DFT results

compound  space group  case  functional  remark  axial ⁹¹Zr hyperfine coupling b (A∥ = a + 2b) [MHz]
m-zirconia  -  fluorine–fluorine defect pair (F_O–F_O), charge +1, spin 1/2, on the O site with 3 Zr at a mean 2.09 Å and the O site with 3 Zr at a mean 2.09 Å, about C1 symmetry, nucleus: Zr with 7 O at 2.05 to 2.25 Å, 3.34 Å from the atom with the most spin  HSE06  hardly checked against measurements for such a metal; the orbital term is left out, and may be large; the isotropic part lacks core polarization  0.90
zircon-type ZrSiO4  -  aluminum–phosphorus defect pair (Al_Si–P_Si), charge +1, spin 1/2, about Cs symmetry, nucleus: Zr with 8 O at 2.07 to 2.30 Å, 2.23 Å from the atom with the most spin  DD-PBE0 on HSE06 geometries  the isotropic part lacks core polarization  0.61
HZO  Pc  aluminum–tantalum defect pair (Al_Zr–Ta_Hf), polar orthorhombic phase, Hf and Zr in alternate (001) planes, charge +1, spin 1/2, about C1 symmetry, nucleus: Zr with 7 O at 2.04 to 2.48 Å, 2.48 Å from the atom with the most spin  r²SCAN on HSE06 geometries  hardly checked against measurements for such a metal; a lower, rearranged state exists; the isotropic part lacks core polarization; in a test radical the isotropic part was over 25% off the all-electron value  -0.34